Calculated properties

ZnS (P4/nmm) / HSE06 / calculated least direct gap: 2.94 eV; vs measured: ZnS (cubic, F-43m): band gap = 3.68 eV (298 K)
monoclinic TaOAt2 (C2/m) / HSE06+D3 / calculated least direct gap: 1.56 eV / density: 9.48 g/cm³ / energy above competing phases: -22 meV/atom
Mg2OsH6 (P-3m1) / HSE06 / calculated least direct gap: 4.12 eV
orthorhombic WOS2 (C222_1) / HSE06 / calculated least direct gap: 2.00 eV
hexagonal sodium tantalum oxide NaTaO2 (P6_3/mmc) / HSE06 / calculated least direct gap: 2.46 eV
K2VO2(PO4) (P21/c) / r2SCAN / calculated least direct gap: 3.76 eV
defect chalcopyrite ZnGa2S4 / HSE06 / calculated least direct gap: 3.60 eV
monoclinic Cs2Cu(SH)S (C2/m) / HSE06 / calculated least direct gap: 2.65 eV
tetragonal mercury beryllium oxide HgBeO2 (P4_2/mmc) / r2SCAN+rVV10 / calculated least direct gap: 2.57 eV
orthorhombic sodium nitride NaN3 (Cmce) / HSE06 / calculated least direct gap: 5.36 eV
rhombohedral beryllium aluminum tin oxide Be2Al2SnO7 (R32) / HSE06 / calculated least direct gap: 4.62 eV
rhombohedral potassium vanadium fluoride KVF6 (R-3m) / HSE06 / calculated least direct gap: 4.92 eV